Task: estimate the DFT (LDA) result for the (100) surface of La2Ir2Si (space group C2/c).
Answer: E_vac − EF 2.9 eV

Task: estimate the r2SCAN+rVV10, against HSE06's band edges result for interstitial O in AgCuIn2Te2Se2 (space group C2).
Answer: acceptor level above the VBM 0.37 eV and depth ΔE of the deepest defect level from the closer of Ec and Ev 0.37 eV

Q: What does DFT-r2SCAN give for the (130) Nb₃GeC surface (space group Cmcm)?
A: The non-dissociative NH₃ adsorption energy with the r2SCAN functional is -1.06 eV.

Task: estimate the DFT-r2SCAN result for the point defect Cᵢ in Hf₃BN₂ (space group Immm).
Answer: binding energy of an extra carbon atom to the host lattice -2.29 eV, relaxation volume of one C interstitial 7.3 Å^3 and Δμ_tot of the cell upon incorporation of a single C atom 0.00 Bohr magnetons

Task: estimate the DFT-r2SCAN result for Mo₁₂CrSi₂₃ (space group P1).
Answer: ρ 6.37 g/cm³, ΔE vs. competing phases 55 meV atom⁻¹, cohesive energy of the solid 5.36 eV per atom and N(EF) 0.26 per eV per atom

Q: What does DFT-r2SCAN give for the (001) Sr₄Ca₁₁VO₁₆ surface (space group I4/mmm)?
A: The surface energy is 0.7 J m-2.

Q: What does DFT-r2SCAN give for the (100) Ba₄Mg(CN₂)₄F₂ surface (space group P2₁/c)?
A: The surface energy is 0.6 J m-2.

Task: estimate the the study of adsorption in HSE06+D4 (starting from r2SCAN's structures) result for the (111) LiAg₃ surface (space group Pm-3m).
Answer: COOH adsorption energy (HSE06+D4) -0.99 eV, HCOO adsorption energy (HSE06+D4) -2.27 eV and adsorption energy of COOH relative to that of HCOO at the HSE06-D4 level 1.28 eV